r2SCAN meta-GGA predicts that a (001)-oriented Al1 Mg1 O4 V1 surface (space group No. 91) has an adsorption energy of whole NH3 in r2SCAN of -0.78 eV.
r2SCAN meta-GGA predicts that a (100)-oriented Al7 As14 Ga8 Ge2 Si1 surface (space group No. 42) has an adsorption energy of whole NH3 in r2SCAN of -1.58 eV.